Calculated properties

β-MgMoO4 in C2/m, Cu substituting for Mo (site 1 of 2), 1 in 4 by r²SCAN → net magnetic moment of the simulation cell (spin only) 3 Bohr magnetons, median ħω of optical transitions 4.968 eV
ScSe in P63/mmc by mBEEF → mean density of states in a window of roughly ±0.4 eV centred on EF 0.501 states/eV per atom